DFT results

Crystal & Space group & Method & Electronic DOS in a window of about ±0.4 eV centered on the Fermi energy [states/eV per atom] \\
\hline
ZrCo$_{3}$B$_{2}$ & R-3m & MS0 & 0.477 \\